Compound, Case, Functional, Remark, Result
[NiCl3(H2O)3]⁻(aq), "triplet state, octahedral geometry", B3LYP-D4/C-PCM with 12 explicit outer waters, -, d_avg(Ni–Cl) 2.471 angstrom; average Ni–Ow bond distance 2.127 angstrom; number of solute–outer water hydrogen bonds with the solute as donor 6; total number of HBs accepted from the outer solvating waters 9
[NiCl3(OH)(H2O)2]²⁻ dianion in the aqueous phase, "triplet state, octahedral geometry", B3LYP-D4/C-PCM with 12 explicit outer waters, a species may have a lower form, d_avg(Ni–Cl) 2.509 angstrom; average Ni–O distance to the hydroxo ligands 2.041 angstrom; average Ni–Ow bond distance 2.140 angstrom; number of solute–outer water hydrogen bonds with the solute as donor 4; total number of HBs accepted from the outer solvating waters 10